Simulation summary

Crystal & Case & Theory & Remark & Hirshfeld spin population on the CH group & Hirshfeld spin population on the O atom that bears no H \\
\hline
gaseous Hthd⁻ & doublet, anion of: 2,2,6,6-tetramethyl-3,5-heptanedione (enol) & ωB97X-D3(BJ) & more diffuse functions might bind the anion more; the ion is at best metastable & -0.04 & 0.17 \\